Computed values

crystal, space group, theory, volume per atom [Å3/atom]
Hf₆Fe₅Zn, "Immm, No. 71", r²SCAN, 15.9
Rb₃LaNp₂O₉, "P3̄m1, No. 164", r2SCAN+U, 16.8